HSE06+SOC gives In0.5625Al0.4375As0.9375P0.0625/Zn0.875Mg0.125S0.375Te0.625 on InAs0.3125P0.6875(110) (remark: this method failed a lab check: barrier for electrons) a CBM of Zn0.875Mg0.125S0.375Te0.625 relative to In0.5625Al0.4375As0.9375P0.0625 of 0.382 eV.
HSE06+SOC predicts that GaAs/Ga0.4375Al0.5625As (substrate: In0.125Al0.875As(001)) has a CBM of Ga0.4375Al0.5625As relative to GaAs of 0.381 eV, a VBM of GaAs relative to Ga0.4375Al0.5625As of 0.341 eV, a calculated band gap E_g of GaAs of 1.14 eV and a calculated band gap E_g of Ga0.4375Al0.5625As of 1.86 eV.
HSE06+SOC predicts that AlSb0.375As0.625/Al0.75In0.25As (substrate: AlSb0.375As0.625(001)) has a CBM of Al0.75In0.25As relative to AlSb0.375As0.625 of -0.0305 eV, a VBM of AlSb0.375As0.625 relative to Al0.75In0.25As of 0.276 eV, a calculated band gap E_g of AlSb0.375As0.625 of 1.56 eV and a calculated band gap E_g of Al0.75In0.25As of 1.80 eV.
HSE06+SOC gives Cd0.25Zn0.75O/ZnO on ZnO(0001) a CBM of ZnO relative to Cd0.25Zn0.75O of 0.550 eV, a calculated band gap E_g of Cd0.25Zn0.75O of 1.86 eV and a calculated band gap E_g of ZnO of 2.47 eV.
HSE06+SOC predicts that Ge0.28125Si0.71875/Ge0.34375Si0.65625 (substrate: Si(001)) has a CBM of Ge0.34375Si0.65625 relative to Ge0.28125Si0.71875 of 0.0254 eV, a VBM of Ge0.28125Si0.71875 relative to Ge0.34375Si0.65625 of -0.0647 eV, a calculated band gap E_g of Ge0.28125Si0.71875 of 0.915 eV and a calculated band gap E_g of Ge0.34375Si0.65625 of 0.875 eV.
HSE06+SOC gives Si0.21875Ge0.78125/Ge on Si0.21875Ge0.78125(001) a CBM of Ge relative to Si0.21875Ge0.78125 of 0.000647 eV, a VBM of Si0.21875Ge0.78125 relative to Ge of -0.226 eV, a calculated band gap E_g of Si0.21875Ge0.78125 of 0.933 eV and a calculated band gap E_g of Ge of 0.708 eV.
HSE06+SOC predicts that Ge0.375Si0.625/Ge0.5Si0.5 (substrate: Si(001)) has a CBM of Ge0.5Si0.5 relative to Ge0.375Si0.625 of 0.0540 eV, a VBM of Ge0.375Si0.625 relative to Ge0.5Si0.5 of -0.129 eV, a calculated band gap E_g of Ge0.375Si0.625 of 0.856 eV and a calculated band gap E_g of Ge0.5Si0.5 of 0.781 eV.
HSE06+SOC predicts that Si0.40625Ge0.59375/Si on Si0.75Ge0.25(001) has a CBM of Si relative to Si0.40625Ge0.59375 of -0.367 eV, a VBM of Si0.40625Ge0.59375 relative to Si of 0.495 eV, a calculated band gap E_g of Si0.40625Ge0.59375 of 0.834 eV and a calculated band gap E_g of Si of 0.961 eV.